Calculated properties

SrCu6As4 (space group I4/mmm) by optB86b-vdW -> V/N 16.8 Å³ per atom
(001)-oriented In2Ra3O5F2 surface (space group #139) by r²SCAN -> surface formation energy 0.26 J m⁻²
MgHgCd2Se4 (magnesium mercury cadmium selenide) (space group #121), (110) surface plane by r²SCAN+rVV10 -> surface formation energy 0.47 J m⁻²
intermetallic Tb4Mg3Co2 (space group #10) by r²SCAN -> ΔEf -0.12 eV/atom
Ni4InSb12 (nickel indium antimonide) (space group #204) by r²SCAN -> magnetization M 0.00 μB/atom
Co2RhS4 (cobalt rhodium sulfide) (space group #74) by r²SCAN -> calculated density 5.16 g/cm^3, formation energy with respect to competing phases 7 meV atom⁻¹, cohesion energy 4.39 eV/atom
zincblende Ge0.5Si0.5 by r²SCAN+rVV10 -> V/N 21.2 Å³ per atom
GaAlSb2 (space group I-42d) by derived from G0W0@HSE06 -> ΔEg (G₀W₀ − HSE06) 0.23 eV
K3TeCl (space group #62) by TASK -> theoretical offset of the lowest direct gap above the band gap from the TASK meta-GGA 0.04 eV
PaCl5 (space group C2/c), (100) surface by r²SCAN+rVV10 -> surface formation energy 0.10 J m⁻²
GaSiO3 (space group P-31m) by AFQMC on cohesion (with the RPA's size correction) -> auxiliary-field QMC cohesive energy E_coh 5.691 eV/atom, correlation share of E_coh 34 %
RbNa2P (rubidium sodium phosphide) (space group #59), (101) surface plane by r²SCAN+rVV10 -> surface formation energy 0.37 J m⁻²